Simulation summary

Task: estimate the B3LYP-D4/C-PCM with no outer waters result for the [Cu(C3H10N2)(H2O)3]2+ cation in aqueous media (square pyramidal, doublet, ligand bound by 2 amine N; ligand, in any protonation state: 1,3-diaminopropane) (remark: a structure keeps a stray imaginary mode).
Answer: d(Cu–N_amine) 2.011 Å, shortest Cu–O(water) distance 2.064 Å and d_max(Cu–OH2) 2.270 Å